Simulation summary

Ge5 Mn6 Si1 Ta3 Ti3 (space group P-62m, hexagonal)
functional: r2SCAN
K_0: 144 GPa

sinhalite (MgAlBO4)
functional: r2SCAN
E_form: -3.03 eV atom⁻¹

Na5LiB6O12 (space group P1), (123) surface
functional: r2SCAN
surface energy: 0.63 J/m²

As2 Sr3 (space group R-3c, rhombohedral)
functional: a learned potential, on a structure that the potential relaxed and DFT didn't
mean atomic volume of the structure optimised with a machine-learned potential and not with DFT: 36.45 Å3/atom
MLIP formation energy (MLIP-relaxed structure, no DFT relaxation): -1.248 eV atom⁻¹
MLIP energy above competing phases (MLIP-relaxed structure, no DFT relaxation): 53 meV/atom
experiment: As2 Sr3 (phase not stated): formation enthalpy -147.3 kcal/mol (298 K)

Al1 N1 O4 (space group Pca21, orthorhombic)
functional: r²SCAN+rVV10
E_form: -1.45 eV atom⁻¹

Na1 Sc1 Te2 (space group R-3m, rhombohedral)
functional: r2SCAN
ρ: 4.63 g/cm³
energy relative to competing phases: -90 meV/atom
cohesive energy E_c: 3.83 eV atom⁻¹

Ir1 Sb1 Te1 (space group P213, cubic)
functional: G0W0 with spin-orbit coupling
calculated band-gap energy: 1.06 eV

B2 Ba1 C2 (space group I4/mcm, tetragonal)
functional: HSE06
calculated band-gap energy: 0.41 eV